Simulation summary

Q: What does GGA-PBEsol give for tetragonal CdNaS<sub>4</sub>SnTl [I-4]?
A: The K<sub>0</sub> is 29 GPa.

Task: estimate the r²SCAN result for trigonal Al<sub>2</sub>NP [P3m1] (+0.5% biaxial strain parallel to (0001)).
Answer: a 3.499 Å, c-axis length 11.37 Å, ρ 2.726 g cm⁻³, average distance from each atom to its closest neighbor 2.040 Å, shortest center-to-vertex distance in the Al coordination polyhedron 1.863 Å and d<sub>max</sub> from Al to its first coordination shell 2.361 Å

Q: What does r²SCAN give for MgHe2TiF6 [Fm-3m] (remark: doubtful)?
A: The electron effective mass is 6.27 m_0.

Task: estimate the GGA-PBEsol result for orthorhombic Ba<sub>2</sub>GeO<sub>4</sub> [Ama2].
Answer: Debye characteristic temperature from elastic data 290.1 K

Task: estimate the PET-OMAD-S (machine-learned potential) result for cubic Co<sub>2</sub>CuNb [Fm-3m] (-0.75% biaxial strain parallel to (001)).
Answer: frequency of the lowest Γ-point optical mode (negative values denote imaginary frequencies) 192.3 1/cm

Task: estimate the PET-OMat-S (machine-learned potential) result for LuNi2Si2 [I4/mmm] (remark: without LO-TO splitting).
Answer: maximum zone-center phonon frequency (no LO-TO splitting) 435 1/cm

Q: What does HISS give for W5Ag [Cmmm]?
A: The Debye characteristic temperature from elastic data is 310.9 K.

Task: estimate the HSE result for CsZn4P2As [P4/mmm].
Answer: calculated minimum direct band gap 0.870 eV, harmonic average of the effective mass of holes over crystal directions 0.326 m_0, isotropic shear modulus μ (Hill approximation) 24.09 GPa, E<sub>Hill</sub> 59.71 GPa, C11 103.0 GPa and C12 14.43 GPa

Task: estimate the PBEsol+D3(BJ) result for monoclinic HgI<sub>2</sub>O<sub>2</sub>SnSr [Cm] (remark: doubtful: it includes the strain energy of another functional's geometry).
Answer: formation energy per atom -1.50 eV atom⁻¹

Q: What does GGA-PBEsol give for orthorhombic Ag<sub>2</sub>GeS<sub>2</sub>Se [Cmc2<sub>1</sub>]?
A: The calculated band-gap energy is 0.29 eV.

Q: What does G0W0+BSE give for rhombohedral AlHf<sub>2</sub>NaO<sub>6</sub> [R3]?
A: The ground-state direct-exciton binding energy is 1.137 eV, the lowest optically allowed excitonic transition energy is 6.566 eV and the n at 589 nm including e–h interaction is 1.917.

Q: What does r²SCAN+D3(BJ)-ATM give for tetragonal Al<sub>2</sub>B<sub>3</sub>Ga<sub>2</sub>P<sub>7</sub> [I-4m2]?
A: The formation energy per atom is -0.33 eV atom⁻¹.

Q: What does HSE give for rhombohedral BN<sub>4</sub>SbSi [R3]?
A: The electron effective mass is 0.64 m_0.

Task: estimate the MS0 result for tetragonal Al<sub>2</sub>GaN<sub>4</sub>Sc [P4mm].
Answer: average volume per atom 9.5 Å³ per atom

Q: What does r²SCAN give for monoclinic CuKMgSe<sub>2</sub> [P2/c] (at 6 gigapascals) (remark: without LO-TO splitting)?
A: The maximum zone-center phonon frequency (no LO-TO splitting) is 404 1/cm.

Task: estimate the GGA-PBEsol result for MgZnSe2 [R-3m].
Answer: isotropic shear modulus μ (Hill approximation) 35.49 GPa, E<sub>Hill</sub> 91.68 GPa, C11 124.6 GPa, C12 51.95 GPa and C13 43.21 GPa